First-principles data

## ZrTiPd2 in P4/mmm
SevenNet-l3i5 (machine-learned potential) results
lowest optical phonon frequency at Γ (imaginary shown as negative): 68.46 1/cm